Computed values

Within DFT-r2SCAN, Ni1 P2 Sr1 W1 (I-4m2, No. 119) is found to have a σ_abs/V for a small spherical nanoparticle in water at λ = 400–700 nm of 17 μm²/μm³ and a σ_abs/V for a small spherical nanoparticle in water at λ = 700–1350 nm of 6.6 μm²/μm³.
Within DFT-r2SCAN, MnGaSn (I4/mmm) is found to have a Mn-site Vzz of 1.01 ×10²¹ V/m², a manganese electric field gradient (EFG) asymmetry parameter of 0.60, a magnitude of e²qQ/h at the Mn site of 8.06 MHz, a highest pure quadrupole resonance frequency of manganese of 2.28 MHz, a Ga-site Vzz of -2.44 ×10²¹ V/m² and a gallium electric field gradient (EFG) asymmetry parameter of 0.00.